DFT results

We ran r2SCAN+rVV10 on the (10-1) facet of Nb3S5 [P1] and found that its surface energy is 0.8 J/m2. We ran r²SCAN on the (110) facet of koutekite (Cu5As2) and found that its surface energy is 0.7 J/m2. When the (011) facet of Sr3Bi5 [Fdd2] is calculated with r²SCAN, the surface energy is 0.4 J/m2. We ran r²SCAN on the (331) surface of Hf4NiRh [F-43m] (no spin) and found that its surface energy is 2.1 J/m2. When the (100) surface of BeSnAsP [Cc] is calculated with r2SCAN+rVV10 (remark: may be polar), the surface energy is 1.1 J/m2. We ran r²SCAN on the (111) facet of PrIr2Zn4 [P4_2/mnm] and found that its surface energy is 1.3 J/m2. When the (110) surface of La2HgSb4 [P-4m2] is calculated with r2SCAN+rVV10, the surface energy is 0.8 J/m2. When the (20-21) facet of Hf6PtAl2 [P-62m] is calculated with r²SCAN, the surface energy is 2.0 J/m2. We ran r2SCAN+rVV10 on the (1-11) facet of Ga2TeS5 [P1] (remark: may be polar) and found that its surface energy is 0.4 J/m2. We ran PBEsol on the (11-20) facet of Zr6FeAl2 [P-62m] (spin-restricted) and found that its surface energy is 1.8 J/m2. We ran r2SCAN+rVV10 on the (01-12) surface of MgHgSeS [P3m1] and found that its surface energy is 0.6 J/m2. When the (01-15) facet of Hf2ZrFe9 [R-3m] is calculated with r²SCAN, the surface energy is 2.6 J/m2.